Computed values

| formula | space group | system | functional | electron effective mass [m_0] |
|---|---|---|---|---|
| Ca2LuAgTe4 | #10 | - | r²SCAN | 0.37 |
| Mg5SSeTe3 | #160 | uniaxial [1-100] strain of -1.2% | r²SCAN | 0.24 |